Calculated properties

DD-PBE0 on HSE06 geometries predicts that the $\mathrm{W_{Hf}}$–$\mathrm{Al_{Zr}}$ complex in HfZrO$_{4}$ (Pc) (polar orthorhombic phase, Hf and Zr in alternate (001) planes, charge -3, spin 1, about C1 symmetry, nucleus: W with 6 O at 2.09 to 2.26 Å and 1 Zr at 2.77 Å, part of the defect and with the most spin) (remark: transition-metal guests' couplings missed their lab check; the orbital term is left out, and may be large; the isotropic part lacks core polarization) has a dipolar hyperfine constant T(¹⁸³W) (A∥ = A$_{iso}$ + 2T) of 6.53 MHz.